DFT results

Crystal & Space group & Case & Method & Remark & Result \\
\hline
BiAl2S4 & P4/nnc, #126 & N_S, in the growth regime where the defect forms most readily & r2SCAN with HSE06 band edges & further charges may be stable & formation energy ΔE_f with the Fermi level at the center of the bandgap 1.86 eV \\
Ga4GeS7 & Pc & (010) surface, ending in GaS over Ge, from the bulk band edges & DFT-r2SCAN & - & valence band maximum below the vacuum level 6.25 eV \\
wurtzite AlN & P63mc, #186 & Sc_Al–Zr_Al complex & DFT-HSE06 & - & (1+/0) thermodynamic transition level above the valence band edge 4.35 eV; (1+/0) thermodynamic transition level below the conduction band edge 1.25 eV; (0/1-) thermodynamic transition level above the valence band edge 4.82 eV; (0/1-) thermodynamic transition level below the conduction band edge 0.78 eV \\
monoclinic HfO2 & P21/c & La on Hf's site next to S on O's site & DFT-HSE06 & La_Hf–S_O(+5) may not be converged; the host may rearrange around La_Hf–S_O(+5); the host may rearrange around S_O(+6); S_O(+6) may not be converged; a level of La_Hf–S_O may be missing & complex binding energy (La_Hf[1-] + S_O[6+] → (La_Hf-S_O)[5+], > 0 is attractive) 1.73 eV \\